Calculated properties

* Mg2NiPd (space group Fm-3m), wavelength: 633, thickness: 10: PBEsol chroma 6, solar absorption efficiency of a flat surface 30 %, visible light transmission (VLT) at 10 nm film thickness 35 %, hyperbolic bandwidth 0.00 eV, reflectance difference between polarizations at 633 nm 0 points, volume-normalized absorption cross-section of a small spherical particle in water, averaged over λ = 400–700 nm 23.1 μm² per μm³
* samarium indium oxide (SmInO3) (space group P63cm): r2SCAN, for one domain at 0 K absolute value of the piezoelectric charge constant d_33 along the c axis 0.6 pC/N
* KTa2O5 (space group Cmmm): r2SCAN+rVV10, for the best-conducting or the mean polarisation lowest plasmon energy ħω_p (highest-conductivity or averaged polarization) 2.27 eV
* potassium bismuth fluoride (KBiF4) (space group Pmmn): r2SCAN volumetric mass density 5.30 g/cc, decomposition energy ΔE_d (compound minus competing phases) 20 meV per atom, atomization energy per atom 3.88 eV/atom
* InGe3Si6 (space group I-4m2): PBEsol, Reuss's bound at 300 K Reuss-averaged bulk modulus at room temperature (PBEsol) 75 GPa
* magnesium palladium tin antimonide (Mg3Pd3SnSb2) (space group I-4m2): r2SCAN volumetric mass density 6.69 g/cc, decomposition energy ΔE_d (compound minus competing phases) 11 meV per atom, atomization energy per atom 3.49 eV/atom, D(E_F) 0.40 per eV per atom
* CaCd2I4Br2 (space group Pmmn): r2SCAN+rVV10 formation energy per atom -1.2 eV/atom
* Sr8Sb4H2O (space group I4/mmm): HSE06 calculated smallest direct band-gap energy E_g,dir 1.62 eV
* ordered W0.5Mo0.5Se2 (space group P-6m2): r2SCAN net magnetization 0.0 μB per atom
* 1T'''-MoS2: r2SCAN+D4 net magnetization 0.0 μB per atom
* lutetium telluride (Lu2Te) (space group R-3m): r2SCAN+rVV10 volumetric mass density 9.15 g/cc, decomposition energy ΔE_d (compound minus competing phases) 177 meV per atom, atomization energy per atom 4.63 eV/atom, D(E_F) 0.74 per eV per atom
* InTeCl (space group Pnnm): r2SCAN+rVV10 m_e* 0.27 mₑ
* Na2Sr3 intermetallic (space group P63/mmc): r2SCAN r2SCAN electron-phonon resistivity at room temperature in the lowest-resistivity direction 15.04 μΩ-cm, ratio of the largest to the smallest principal resistivity calculated with r2SCAN 1.34, phonon-limited resistivity at 77 K from the Ziman formula (r2SCAN) 4.10 μΩ-cm, temperature coefficient of the phonon-limited resistivity at room temperature in r2SCAN 0.339 % per K, Drude relaxation time at room temperature (r2SCAN) 29.1 fs, Drude plasma frequency calculated with r2SCAN 3.05 eV
* rubidium tantalum oxide (Rb3TaO4) (space group P-1): HSE06 calculated smallest direct band-gap energy E_g,dir 5.29 eV
* molybdenum phosphide (MoP2) (space group C2/m): r2SCAN+rVV10 atomic volume 15 Å3/atom
* NbWO5(ClO2) (space group P1): r2SCAN+rVV10 calculated electronic band gap 1.2 eV
* Sc3H2CO (space group R3m): PBE calculated electronic band gap 0.0 eV
* KSbSe2 (space group C2/c), temperature: 300: Boltzmann equation in PET-MAD, on a structure that the potential relaxed and DFT didn't mean phonon thermal conductivity κ_ph at room temperature from the Peierls-Boltzmann equation with a learned interatomic potential 0.87 W/m-K, lattice thermal conductivity along the most conductive direction at room temperature from the Boltzmann transport equation with a machine-learned potential 1.13 W/m-K, lowest directional lattice thermal conductivity at room temperature from the Boltzmann transport equation with a machine-learning interatomic potential 0.70 W/m-K, max-to-min anisotropy ratio of the phonon thermal conductivity at room temperature from BTE calculations with a machine-learned force field 1.61, directionally averaged lattice thermal conductivity κ_L of the isotopically pure crystal at room temperature from the phonon BTE with an ML potential 0.87 W/m-K, mode-averaged relative phonon linewidth ⟨Γ/ω⟩ (MLFF + BTE, 300 K) 5.7 %
* Li2HfF6 (space group P-31m): r2SCAN static ε_r 8
* LiBiOF2 (space group P4/nmm): r2SCAN net magnetization 0.0 μB per atom
* Th(CN2)2 (space group I4/mcm): HSE06 calculated smallest direct band-gap energy E_g,dir 3.06 eV
* RbAgNb2O6 (space group R3m): r2SCAN (remark: without LO-TO splitting) top zone-centre optical mode 895 cm⁻¹
* lead iodide (PbI2) (space group Pca21): r2SCAN+rVV10 calculated electronic band gap 2.2 eV; vs expt.: PbI2 (P-3m1): band gap = 2.3 eV
* ScTaO3F2 (space group Pc): r2SCAN net magnetization 0.0 μB per atom